| compound | symmetry | functional | result |
|---|---|---|---|
| ScZrRuIr | #216 | PBEsol+DMFT | largest lasting moment of a d shell in the paramagnet 0.059 μB; largest instantaneous moment of a d shell 1.452 μB; mass enhancement of the quasiparticles 1.067 |
| PdCu₈ | #139 | N12 | formation energy -0.05 eV/atom |